Computed values

crystal & space group & case & method & surface energy relative to the bulk and H2 molecules [J/m²] \\
\hline
wurtzite SiGe & P63mc & (11-20) surface, 3.9 Å film, hydrogen-capped & SevenNet-0 (machine-learned potential) & 0.083 \\
4H-Ge & - & (0001)-oriented surface, 6.7 Å film, hydrogen-capped & PET-OMAD-S (machine-learned potential) & 0.268 \\